Computed values

zincblende InP, hydrogen interstitial adjacent to substitutional magnesium on the indium site (Hᵢ–Mg_In), charge 0, atom: P with 1 Mg at 2.45 Å and 3 In at 2.54 to 2.55 Å, 2.4 Å from the defect
functional: DFT-r2SCAN
Bader charge of P (ground state): -1.11 e
change in the Bader charge of P (from the perfect crystal): -0.29 e